AgInGa4Te8 (C2) by DFT-r2SCAN -> a 8.736 Å, cell parameter along the b axis 11.89 Å, cell parameter along the c axis 8.742 Å, conventional-cell β 90.26 °